Calculated properties

## hexagonal intermetallic Zr₂FeOs₃ in P6₃/mmc
r2SCAN meta-GGA results
formation enthalpy: -0.4 eV atom⁻¹